{"formula": "barium-doped tetragonal ZrO2 (space group P42/nmc) with Ba on 3.12% of its cation sites and compensating vacancies on 1.56% of its O sites", "case": "clamped to the polar phase's (111) plane at 0% biaxial strain, in its own lowest orientation, one quasi-random Zr31BaO63 cell", "xc": "r²SCAN+rVV10", "remark": "not checked against measurements", "pseudocubic short-axis length [Å]": 5.111, "middle pseudocubic lattice parameter [Å]": 5.113, "longest pseudocubic lattice constant [Å]": 5.221}
{"formula": "HfO2 in the antipolar Pbca phase with Si substituting on 3.12% of cation sites and uncompensated V_O on 3.12% of O sites", "case": "stress-free, one quasi-random Hf31SiO62 cell", "xc": "DFT (LDA)", "remark": "not checked against measurements", "pseudocubic short-axis length [Å]": 4.932, "middle pseudocubic lattice parameter [Å]": 5.007, "longest pseudocubic lattice constant [Å]": 5.175}
{"formula": "Al/Ta co-substituted HfO2 (monoclinic, P21/c) with cation fractions of 6.25% and 6.25%, respectively", "case": "stress-free, one quasi-random Hf28Al2Ta2O64 cell", "xc": "DFT-r2SCAN", "remark": "not checked against measurements", "pseudocubic short-axis length [Å]": 5.087, "middle pseudocubic lattice parameter [Å]": 5.124, "longest pseudocubic lattice constant [Å]": 5.298}
{"formula": "indium-doped tetragonal ZrO2 (space group P42/nmc) with In on 6.25% of its cation sites and compensating vacancies on 1.56% of its O sites", "case": "stress-free, one quasi-random Zr30In2O63 cell", "xc": "DFT (LDA)", "remark": "not checked against measurements", "pseudocubic short-axis length [Å]": 5.037, "middle pseudocubic lattice parameter [Å]": 5.039, "longest pseudocubic lattice constant [Å]": 5.110}
{"formula": "Pca2₁ ZrO2", "case": "clamped to the polar phase's (111) plane at -1% biaxial strain, in its own lowest orientation", "xc": "DFT (LDA)", "remark": "not checked against measurements", "pseudocubic short-axis length [Å]": 5.002, "middle pseudocubic lattice parameter [Å]": 5.010, "longest pseudocubic lattice constant [Å]": 5.191}
{"formula": "Hf0.5Zr0.5O2 with the monoclinic P21/c structure, Ba acceptors on 3.12% of the cation sublattice, O-site vacancies (1.56%) providing charge compensation", "case": "clamped to the polar phase's (001) plane at +1% biaxial strain, in its own lowest orientation, one quasi-random Zr16Hf15BaO63 cell", "xc": "DFT-PBEsol", "remark": "not checked against measurements", "pseudocubic short-axis length [Å]": 5.088, "middle pseudocubic lattice parameter [Å]": 5.245, "longest pseudocubic lattice constant [Å]": 5.315}
{"formula": "antipolar orthorhombic (Pbca) HfO2 with La on 12.5% of the cation sites and Nb on 12.5% of the cation sites", "case": "stress-free, one quasi-random Hf24La4Nb4O64 cell", "xc": "r²SCAN+rVV10", "remark": "not checked against measurements", "pseudocubic short-axis length [Å]": 5.063, "middle pseudocubic lattice parameter [Å]": 5.117, "longest pseudocubic lattice constant [Å]": 5.265}
{"formula": "tetragonal (P42/nmc) Hf0.5Zr0.5O2 with Tb on 12.5% of the cation sites and compensating vacancies on 3.12% of the O sites", "case": "stress-free, one quasi-random Hf14Zr14Tb4O62 cell", "xc": "DFT-HSE06", "remark": "not checked against measurements; the tetragonal cell is distorted, and is tetragonal only on average; nearer to cubic than to tetragonal", "pseudocubic short-axis length [Å]": 5.126, "middle pseudocubic lattice parameter [Å]": 5.138, "longest pseudocubic lattice constant [Å]": 5.140}
{"formula": "tetragonal (P42/nmc) HfO2 with Ba on 3.12% of the cation sites and compensating vacancies on 1.56% of the O sites", "case": "clamped to the polar phase's (111) plane at -2% biaxial strain, in its own lowest orientation, one quasi-random Hf31BaO63 cell", "xc": "DFT (LDA)", "remark": "not checked against measurements; the tetragonal cell is distorted, and is tetragonal only on average", "pseudocubic short-axis length [Å]": 5.030, "middle pseudocubic lattice parameter [Å]": 5.042, "longest pseudocubic lattice constant [Å]": 5.066}
{"formula": "centrosymmetric orthorhombic (Pbcn) Hf0.5Zr0.5O2 with In dopants on 6.25% and Ta dopants on 6.25% of the metal sites", "case": "stress-free, one quasi-random Hf14Zr14In2Ta2O64 cell", "xc": "DFT-r2SCAN", "remark": "not checked against measurements", "pseudocubic short-axis length [Å]": 4.932, "middle pseudocubic lattice parameter [Å]": 5.226, "longest pseudocubic lattice constant [Å]": 5.741}
{"formula": "ZrO2 with the monoclinic P21/c structure, Mg acceptors on 6.25% of the cation sublattice, O-site vacancies (3.12%) providing charge compensation", "case": "clamped to the polar phase's (001) plane at 0% biaxial strain, in its own lowest orientation, one quasi-random Zr30Mg2O62 cell", "xc": "DFT-r2SCAN", "remark": "not checked against measurements", "pseudocubic short-axis length [Å]": 5.077, "middle pseudocubic lattice parameter [Å]": 5.257, "longest pseudocubic lattice constant [Å]": 5.317}
{"formula": "monoclinic (P21/c) ZrO2 with Ba on 6.25% of the cation sites and Mo on 6.25% of the cation sites", "case": "stress-free, one quasi-random Zr28Ba2Mo2O64 cell", "xc": "DFT-HSE06", "remark": "not checked against measurements; the monoclinic phase is strongly distorted", "pseudocubic short-axis length [Å]": 5.178, "middle pseudocubic lattice parameter [Å]": 5.210, "longest pseudocubic lattice constant [Å]": 5.454}
{"formula": "monoclinic P21/c HfO2 with 6.25% of the cation sites substituted by Mo and 3.12% left vacant for charge compensation", "case": "stress-free, one quasi-random Hf29Mo2O64 cell", "xc": "DFT-r2SCAN", "remark": "not checked against measurements", "pseudocubic short-axis length [Å]": 5.107, "middle pseudocubic lattice parameter [Å]": 5.175, "longest pseudocubic lattice constant [Å]": 5.270}
{"formula": "Hf0.5Zr0.5O2 with the monoclinic P21/c structure, Y acceptors on 12.5% of the cation sublattice, O-site vacancies (3.12%) providing charge compensation", "case": "stress-free, one quasi-random Hf14Zr14Y4O62 cell", "xc": "r²SCAN+rVV10", "pseudocubic short-axis length [Å]": 5.159, "middle pseudocubic lattice parameter [Å]": 5.218, "longest pseudocubic lattice constant [Å]": 5.310}
{"formula": "monoclinic (P21/c) HfO2 with In on 6.25% of the cation sites and compensating vacancies on 1.56% of the O sites", "case": "clamped to the polar phase's (001) plane at -2% biaxial strain, in its own lowest orientation, one quasi-random Hf30In2O63 cell", "xc": "r²SCAN+rVV10", "remark": "not checked against measurements", "pseudocubic short-axis length [Å]": 4.928, "middle pseudocubic lattice parameter [Å]": 5.127, "longest pseudocubic lattice constant [Å]": 5.346}
{"formula": "antipolar Pbca phase of ZrO2 with 6.25% Ti substitution on the cation sublattice", "case": "clamped to the polar phase's (001) plane at +3% biaxial strain, in its own lowest orientation, one quasi-random Zr30Ti2O64 cell", "xc": "DFT-r2SCAN", "remark": "not checked against measurements", "pseudocubic short-axis length [Å]": 4.900, "middle pseudocubic lattice parameter [Å]": 5.204, "longest pseudocubic lattice constant [Å]": 5.446}
{"formula": "monoclinic (P21/c) Hf0.5Zr0.5O2 where Ta occupies 6.25% of the cation sites and N occupies 3.12% of the anion sites", "case": "stress-free, one quasi-random Hf15Zr15Ta2O62N2 cell", "xc": "DFT-HSE06", "remark": "not checked against measurements", "pseudocubic short-axis length [Å]": 5.130, "middle pseudocubic lattice parameter [Å]": 5.173, "longest pseudocubic lattice constant [Å]": 5.311}
{"formula": "polar orthorhombic (Pca21) Hf0.5Zr0.5O2 with Sc on 6.25% of the cation sites and compensating vacancies on 1.56% of the O sites", "case": "clamped to the polar phase's (111) plane at -2% biaxial strain, in its own lowest orientation, one quasi-random Hf15Zr15Sc2O63 cell", "xc": "DFT-r2SCAN", "remark": "not checked against measurements", "pseudocubic short-axis length [Å]": 5.023, "middle pseudocubic lattice parameter [Å]": 5.057, "longest pseudocubic lattice constant [Å]": 5.207}
{"formula": "m-phase ZrO2 (P21/c), Y dopant at 6.25% of cation sites, O vacancies at 1.56% (charge-compensating) and 1.56% (uncompensated) of O sites", "case": "stress-free, one quasi-random Zr30Y2O62 cell", "xc": "r²SCAN+rVV10", "remark": "not checked against measurements", "pseudocubic short-axis length [Å]": 5.165, "middle pseudocubic lattice parameter [Å]": 5.226, "longest pseudocubic lattice constant [Å]": 5.320}
{"formula": "polar orthorhombic (Pca21) HfO2", "case": "clamped to the polar phase's (111) plane at -2% biaxial strain, in its own lowest orientation", "xc": "DFT-PBEsol", "remark": "not checked against measurements", "pseudocubic short-axis length [Å]": 4.982, "middle pseudocubic lattice parameter [Å]": 5.010, "longest pseudocubic lattice constant [Å]": 5.181}
{"formula": "Hf0.5Zr0.5O2 with the monoclinic P21/c structure, N incorporated on 3.12% of anion sites, O-site vacancies (1.56%) providing charge compensation", "case": "clamped to the polar phase's (001) plane at +2% biaxial strain, in its own lowest orientation, one quasi-random Hf16Zr16O61N2 cell", "xc": "DFT-PBEsol", "remark": "not checked against measurements", "pseudocubic short-axis length [Å]": 5.137, "middle pseudocubic lattice parameter [Å]": 5.137, "longest pseudocubic lattice constant [Å]": 5.343}
{"formula": "ZrO2 with the monoclinic P21/c structure, Cd acceptors on 3.12% of the cation sublattice, O-site vacancies (1.56%) providing charge compensation", "case": "stress-free, one quasi-random Zr31CdO63 cell", "xc": "DFT-PBEsol", "remark": "not checked against measurements", "pseudocubic short-axis length [Å]": 5.137, "middle pseudocubic lattice parameter [Å]": 5.212, "longest pseudocubic lattice constant [Å]": 5.307}
{"formula": "Ge-substituted Pca2₁ Hf0.5Zr0.5O2, 6.25% of cation sites", "case": "clamped to the polar phase's (001) plane at -3% biaxial strain, in its own lowest orientation, one quasi-random Hf15Zr15Ge2O64 cell", "xc": "r²SCAN+rVV10", "remark": "not checked against measurements", "pseudocubic short-axis length [Å]": 4.867, "middle pseudocubic lattice parameter [Å]": 5.119, "longest pseudocubic lattice constant [Å]": 5.324}
{"formula": "ZrO2, orthorhombic Pbca, antipolar, V_O site fraction 4.69%, uncompensated", "case": "stress-free, Zr32O61 cell", "xc": "DFT (LDA)", "remark": "not checked against measurements", "pseudocubic short-axis length [Å]": 4.988, "middle pseudocubic lattice parameter [Å]": 4.996, "longest pseudocubic lattice constant [Å]": 5.213}
{"formula": "antipolar orthorhombic (Pbca) Hf0.5Zr0.5O2 doped with 18.8 cat.% Dy, charge-compensated by oxygen vacancies on 4.69% of the O sites", "case": "stress-free, one quasi-random Hf13Zr13Dy6O61 cell", "xc": "DFT-PBEsol", "remark": "not checked against measurements; the antipolar phase is strongly distorted; a more distorted form of the stress-free antipolar phase is lower", "pseudocubic short-axis length [Å]": 5.094, "middle pseudocubic lattice parameter [Å]": 5.140, "longest pseudocubic lattice constant [Å]": 5.216}
{"formula": "iron-doped tetragonal ZrO2 (space group P42/nmc) with Fe on 12.5% of its cation sites and compensating vacancies on 3.12% of its O sites", "case": "stress-free, one quasi-random Zr28Fe4O62 cell", "xc": "DFT (LDA)", "remark": "not checked against measurements; the tetragonal cell is distorted, and is tetragonal only on average", "pseudocubic short-axis length [Å]": 5.020, "middle pseudocubic lattice parameter [Å]": 5.057, "longest pseudocubic lattice constant [Å]": 5.093}
{"formula": "Ga/Nb co-substituted ZrO2 (monoclinic, P21/c) with cation fractions of 3.12% and 3.12%, respectively", "case": "stress-free, one quasi-random Zr30GaNbO64 cell", "xc": "DFT-HSE06", "remark": "not checked against measurements", "pseudocubic short-axis length [Å]": 5.136, "middle pseudocubic lattice parameter [Å]": 5.174, "longest pseudocubic lattice constant [Å]": 5.326}
{"formula": "antipolar orthorhombic (Pbca) ZrO2 doped with 6.25 cat.% Sm, charge-compensated by oxygen vacancies on 1.56% of the O sites", "case": "stress-free, one quasi-random Zr30Sm2O63 cell", "xc": "r²SCAN+rVV10", "remark": "not checked against measurements", "pseudocubic short-axis length [Å]": 5.055, "middle pseudocubic lattice parameter [Å]": 5.119, "longest pseudocubic lattice constant [Å]": 5.280}
{"formula": "polar orthorhombic (Pca21) Hf0.5Zr0.5O2 with Gd on 6.25% of the cation sites and compensating vacancies on 1.56% of the O sites", "case": "clamped to the polar phase's (001) plane at 0% biaxial strain, in its own lowest orientation, one quasi-random Hf15Zr15Gd2O63 cell", "xc": "DFT (LDA)", "remark": "not checked against measurements", "pseudocubic short-axis length [Å]": 5.015, "middle pseudocubic lattice parameter [Å]": 5.045, "longest pseudocubic lattice constant [Å]": 5.213}
{"formula": "Ce-substituted Pca2₁ ZrO2, 6.25% of cation sites", "case": "clamped to the polar phase's (111) plane at -2% biaxial strain, in its own lowest orientation, one quasi-random Zr30Ce2O64 cell", "xc": "DFT-PBEsol", "remark": "not checked against measurements", "pseudocubic short-axis length [Å]": 5.053, "middle pseudocubic lattice parameter [Å]": 5.070, "longest pseudocubic lattice constant [Å]": 5.223}
{"formula": "monoclinic Hf0.5Zr0.5O2 (P21/c) with 6.25% of its metal sites occupied by Si and 3.12% of its O sites empty, the vacancies being uncompensated", "case": "stress-free, one quasi-random Hf15Zr15Si2O62 cell", "xc": "DFT-PBEsol", "remark": "not checked against measurements", "pseudocubic short-axis length [Å]": 5.105, "middle pseudocubic lattice parameter [Å]": 5.117, "longest pseudocubic lattice constant [Å]": 5.317}
{"formula": "HfO2:Si (antipolar Pbca, 6.25% of cation sites, adjacent cation planes ⊥ polar-phase b filled sequentially)", "case": "stress-free, Hf30Si2O64 cell", "xc": "r²SCAN+rVV10", "remark": "not checked against measurements", "pseudocubic short-axis length [Å]": 4.978, "middle pseudocubic lattice parameter [Å]": 5.039, "longest pseudocubic lattice constant [Å]": 5.183}